Computed values

With r²SCAN+rVV10 on r²SCAN geometries, we obtain for the recoil ejection of HfCl3 from the surface of amorphous HfO2 with 6.7 OH per nm², then modified (added HCl: 5.0 per nm²) (kick along the outward normal to the group HfCl3 as a whole with ligands that it shared with its neighbours, which has 4 Hf-O and 1 Cl-Hf bonds to the surface and whose Hf lies 1.85 Å below the highest atom, 1.19 nm² cell at 0 K) (remark: not checked against measurements; a learned potential made the glass) an unrelaxed removal energy of neutral HfCl3 (all atoms fixed) of 14.62 eV. With r2SCAN, we obtain for the recoil ejection of Cu from the surface of initially clean Cu(111) with 6.1 H atoms added per nm² (kick along the outward normal to the Cu atom, which has 9 Cu-Cu and 2 Cu-H bonds to the surface and lies 0.94 Å below the highest atom, 0.66 nm² cell at 0 K) (remark: this method missed its lab check on differences between elements' cohesive energies) an unrelaxed removal energy of neutral Cu (all atoms fixed) of 5.05 eV. Calculations on the recoil ejection of Si from the surface of bare β-Si3N4(10-10) (kick along the outward normal to the Si atom, which has 3 Si-N bonds to the surface and lies 0.08 Å below the highest atom, 1.32 nm² cell at 0 K) with RPBE on r²SCAN geometries (remark: not checked against measurements) yield an unrelaxed removal energy of neutral Si (all atoms fixed) of 12.27 eV. With PBEsol on r²SCAN geometries, we obtain for the recoil ejection of O from the surface of fluorinated anatase TiO2(001), with 4.7 terminal F per nm² (kick along the outward normal to the O atom, which has 2 O-Ti bonds to the surface and lies 0.91 Å below the highest atom, 1.28 nm² cell at 0 K) (remark: not checked against measurements) an unrelaxed removal energy of neutral O (all atoms fixed) of 9.29 eV. With RPBE on r²SCAN geometries, we obtain for the recoil ejection of Ge from the surface of Si0.5Ge0.5(100)-(2×1):H, one H per dimer atom, with an F areal density of 4.9 nm⁻² replacing H (kick along the outward normal to the Ge atom, which has 2 Ge-Si and 1 Ge-Ge bonds to the surface and lies 2.62 Å below the highest atom, 1.22 nm² cell at 0 K) (remark: not checked against measurements) an unrelaxed removal energy of neutral Ge (all atoms fixed) of 4.99 eV. Calculations on the recoil ejection of F from the surface of initially clean Al(100) with 25.1 F atoms added per nm² (kick along the outward normal to the F atom, which has 2 F-Al bonds to the surface and is outermost, 1.27 nm² cell at 0 K) with RPBE on r²SCAN geometries (remark: the same calculation in r2SCAN missed its lab check on differences between elements' cohesive energies) yield an unrelaxed removal energy of neutral F (all atoms fixed) of 7.31 eV. With r2SCAN, we obtain for the recoil ejection of O from the surface of amorphous InGaZnO4 with no surface termination (kick along the outward normal to the O atom, which has 2 O-Ga bonds to the surface and lies 0.38 Å below the highest atom, 1.16 nm² cell at 0 K) (remark: not checked against measurements; a learned potential made the glass) an unrelaxed removal energy of neutral O (all atoms fixed) of 6.23 eV. Calculations on the recoil ejection of H from the surface of AlN(0001) with NH2 on three in four of the top Al atoms and NH3 on the rest (kick along the outward normal to the H atom, which has 1 H-N bond to the surface and is outermost, 1.00 nm² cell at 0 K) with RPBE on r²SCAN geometries (remark: not checked against measurements) yield an unrelaxed removal energy of neutral H (all atoms fixed) of 4.81 eV. Calculations on the recoil ejection of GaF from the surface of rearranged form of fluorinated β-Ga2O3(010), with terminal F and bridging F (kick along the outward normal to the group GaF as a whole with ligands that it shared with its neighbours, which has 2 Ga-O, 3 Ga-F and 1 F-Ga bonds to the surface and whose Ga lies 1.57 Å below the highest atom, 1.37 nm² cell at 0 K) with RPBE on r²SCAN geometries (remark: not checked against measurements) yield an unrelaxed removal energy of neutral GaF (all atoms fixed) of 8.00 eV. With r²SCAN+rVV10 on r²SCAN geometries, we obtain for the recoil ejection of AlCl from the surface of α-Al2O3(0001) (initially bare) modified by replacing O with 2 Cl, 2.9 nm⁻² (kick along the outward normal to the group fragment of 1 Al and 1 Cl as a whole, which has 2 Al-O and 2 Al-Cl bonds to the surface and whose Al lies 1.64 Å below the highest atom, 1.37 nm² cell at 0 K) (remark: not checked against measurements) a frozen-atom removal energy (to take neutral fragment of 1 Al and 1 Cl far away with every atom frozen) of 10.44 eV. Calculations on the recoil ejection of SiBr from the surface of clean Si(100)-p(2×2) buckled-dimer surface after addition of 0.8 HBr per nm² (kick along the outward normal to the group SiBr as a whole, which has 3 Si-Si bonds to the surface and whose Si lies 2.09 Å below the highest atom, 1.18 nm² cell at 0 K) with r²SCAN+rVV10 on r²SCAN geometries (remark: the same calculation in r2SCAN missed its lab check on differences between elements' cohesive energies) yield an unrelaxed removal energy of neutral SiBr (all atoms fixed) of 6.58 eV. Calculations on the recoil ejection of Cl from the surface of initially clean Mo(100) with 5.1 Cl atoms added per nm² (kick along the outward normal to the Cl atom, which has 2 Cl-Mo bonds to the surface and is outermost, 0.79 nm² cell at 0 K) with r²SCAN+rVV10 on r²SCAN geometries (remark: the same calculation in r2SCAN missed its lab check on differences between elements' cohesive energies) yield an unrelaxed removal energy of neutral Cl (all atoms fixed) of 4.80 eV.